First-principles data

When a Li–Ti defect pair (Li_Al–Ti_Al) in AlN (net charge +1, spin quantum number 1, approx. C1 local symmetry) is calculated with DD-PBE0 on HSE06 geometries (remark: the ground state is unsure), the net spin on all the Al atoms is 0.00 electrons, the net spin on all the Li atoms is 0.07 electrons, the net spin on all the N atoms is 1.93 electrons and the net spin on all the Ti atoms is 0.00 electrons.

We ran PBEsol on HSE06 geometries on a Cl–F defect pair (Cl_O–F_O) in alpha-Al₂O₃ (R-3c) (defect charge +1, electron spin 1/2, point symmetry ~C1) (remark: this charge is never the stable one) and found that its net spin on all the Al atoms is 0.51 electrons, its net spin on all the Cl atoms is 0.03 electrons, its net spin on all the F atoms is 0.14 electrons and its net spin on all the O atoms is 0.33 electrons.